First-principles data

At the DFT (PBEsol) level, BaCaGa2Bi2 (P2/m) shows an enthalpy of formation of -0.5 eV atom⁻¹.

At the PET-OMat-S (machine-learned potential) level, monoclinic Ge13C3 (Cm, No. 8) shows an enthalpy of formation of 0.4 eV atom⁻¹.

According to WC, trigonal AgLiCu2Te2 (P-3m1, No. 164) has an enthalpy of formation of -0.1 eV atom⁻¹.

According to revPBE, trigonal MgZn5S3Se3 (P3m1, No. 156) (remark: doubtful: it includes the strain energy of another functional's geometry) has an enthalpy of formation of -0.8 eV atom⁻¹.

According to DFT (PBEsol), TiMoN2 (P-6) has an enthalpy of formation of -1.3 eV atom⁻¹.

According to DFT (PBEsol), cubic Cs2HgS (Fm-3m, No. 225) has an enthalpy of formation of -0.7 eV atom⁻¹.

According to DFT-LDA, V2O3 (R-3m) has an enthalpy of formation of -2.2 eV atom⁻¹. Experimentally, V2O3 (hexagonal, R-3c) has a formation enthalpy of -1218.8 kJ/mol, or -2.5264 eV/atom (298 K).

According to DFT (PBEsol), tetragonal Hf2Ag (I4/mmm, No. 139) has an enthalpy of formation of -0.1 eV atom⁻¹.

At the PBE+U level, monoclinic Ba2MnO3 (C2/c, No. 15) shows an enthalpy of formation of -2.6 eV atom⁻¹.

According to DFT (PBE), orthorhombic ZrTiH2 (Pmmm, No. 47) has an enthalpy of formation of -0.4 eV atom⁻¹.

According to PET-OMAD-S (machine-learned potential), Sr2Hf2SiCl5 (Immm) has an enthalpy of formation of -1.6 eV atom⁻¹.

At the revPBE level, orthorhombic Ga2Al2P3As (Amm2, No. 38) (remark: doubtful: it includes the strain energy of another functional's geometry) shows an enthalpy of formation of -0.5 eV atom⁻¹.

According to DFT-LDA, Ge2BiSbTe5 (R3m) has an enthalpy of formation of -0.1 eV atom⁻¹.

According to r2SCAN+D3(BJ), W3MoS6Te2 (Pm) has an enthalpy of formation of -0.8 eV atom⁻¹.

According to DFT (PBE), NiIn2S4 (Fd-3m) (remark: not the ground state; doubtful: it includes the strain energy of another functional's geometry) has an enthalpy of formation of -0.4 eV atom⁻¹.

At the PET-OMAD-S (machine-learned potential) level, Zn5Se4Te (I-4m2) shows an enthalpy of formation of -0.6 eV atom⁻¹.

At the DFT (PBEsol) level, LaAl6 (Pm-3m) shows an enthalpy of formation of 0.6 eV atom⁻¹.

According to DFT (PBE), trigonal In2NP (P3m1, No. 156) has an enthalpy of formation of 0.1 eV atom⁻¹.

According to MACE-MPA-0 (machine-learned potential), tetragonal Ba2TaRuO6 (P4/mmm, No. 123) has an enthalpy of formation of -2.5 eV atom⁻¹.

At the DFT-LDA level, orthorhombic MnCoNi2 (Pmmm, No. 47) (remark: doubtful: it includes the strain energy of another functional's geometry) shows an enthalpy of formation of 0.0 eV atom⁻¹.

At the DFT (PBEsol) level, monoclinic In4B2P3Sb2As (Cm, No. 8) shows an enthalpy of formation of 0.1 eV atom⁻¹.

At the DFT-LDA level, rhombohedral GaBNAs (R3m, No. 160) shows an enthalpy of formation of -0.4 eV atom⁻¹.

At the rev-vdW-DF2 level, In2SeS (Pnma) shows an enthalpy of formation of -0.5 eV atom⁻¹.

At the TPSS level, trigonal MoSeTe (P-3m1, No. 164) (remark: doubtful: it includes the strain energy of another functional's geometry) shows an enthalpy of formation of -0.4 eV atom⁻¹.